Calculated properties

Task: estimate the DFT (PBEsol) result for NbMoRuCo [Pmmm] ((100)-plane biaxial strain: +1%, cell clamped out of plane).
Answer: mean distance to the nearest neighbour 2.685 Å, shortest distance from Co to its first shell of neighbours 2.685 Å and longest distance from Co to its first shell of neighbours 2.776 Å

Task: estimate the DFT (PBE) result for Cd5S2SeTe2 [I-4m2] (+2.4% uniaxial strain along [001], other dimensions held).
Answer: mean distance to the nearest neighbour 2.707 Å, shortest distance from Te to its first shell of neighbours 2.855 Å and longest distance from Te to its first shell of neighbours 2.856 Å

Task: estimate the DFT (PBE) result for a freestanding sheet of NbReS₃Se.
Answer: mean distance to the nearest neighbour 2.430 Å, height between the outermost atoms 3.308 Å, lattice constant a 3.246 Å, lattice constant b 5.618 Å and mean distance from the Re site to its 6 nearest neighbours 2.445 Å

Q: What does DFT (PBE) give for Nb₂SiC [P4/mmm] ((001)-plane biaxial strain: +2%, cell clamped out of plane)?
A: The mean distance to the nearest neighbour is 2.424 Å, the shortest distance from Nb to its first shell of neighbours is 2.424 Å and the longest distance from Nb to its first shell of neighbours is 2.467 Å.

Q: What does r2SCAN meta-GGA give for TiV₂ [Fd-3m] (in the unit cell of HfV₂)?
A: The mean distance to the nearest neighbour is 2.726 Å and the mean distance from the Ti site to its 16 nearest neighbours is 3.056 Å.

Q: What does r2SCAN meta-GGA give for ZrV5CN5 [P3m1] (+2% biaxial strain in the (0001) plane, other dimensions held)?
A: The mean distance to the nearest neighbour is 2.093 Å, the shortest distance from N to its first shell of neighbours is 2.065 Å and the longest distance from N to its first shell of neighbours is 2.503 Å.

Task: estimate the r2SCAN meta-GGA result for alpha-Sc ((10-10)-plane biaxial strain: +2.25%, cell clamped out of plane).
Answer: mean distance to the nearest neighbour 3.287 Å, shortest distance from Sc to its first shell of neighbours 3.287 Å and longest distance from Sc to its first shell of neighbours 3.404 Å

Q: What does r2SCAN meta-GGA give for TaAg [P4/nmm] (on the lattice of ZrAg)?
A: The mean distance to the nearest neighbour is 2.887 Å and the mean distance from the Ta site to its 14 nearest neighbours is 3.142 Å.